Simulation summary

r²SCAN+rVV10 gives a single Ti adatom on Os(0001) a nearest-neighbour distance to Os at the saddle point for the most facile hop of 2.37 Å, a z_TS − z_top(clean) for the lowest-barrier hop of 1.89 Å, a Bader partial charge at the lowest-barrier hop's transition state of 1.21 e and an absolute Hirshfeld spin moment of the adatom at the saddle point of the easiest hop of 0.00 Bohr magnetons.